## delta-tungsten carbide
r2SCAN results
phonon-limited resistivity at 300 K along the best direction in r2SCAN: 12.70 μΩ cm
ratio of the highest to the lowest resistivity by direction in r2SCAN: 1.01
phonon-limited resistivity at 77 K by Ziman's formula in r2SCAN: 0.82 μΩ cm
rise of the phonon-limited resistivity with temperature at 300 K in r2SCAN: 0.527 % per K
Drude lifetime of the electrons at 300 K in r2SCAN: 39.0 fs
plasma energy in r2SCAN: 3.13 eV

## orthorhombic Rb$_{2}$Se$_{3}$ (Cmc2$_{1}$)
HSE06 with spin-orbit coupling results
band gap by HSE06 with spin-orbit coupling: 1.43 eV

## orthorhombic Y$_{3}$GaSe$_{2}$ (Immm)
anisotropic Eliashberg theory in r²SCAN results
superconducting temperature by anisotropic Eliashberg theory in r2SCAN, with any correction for spin-orbit coupling: 0.0 K

## monoclinic CuHg$_{2}$Se$_{3}$ (Cc)
Meep, on r²SCAN results
wire-grid extinction ratio at 193 nm: 28.7 dB
wire-grid transmittance at 193 nm: 28 %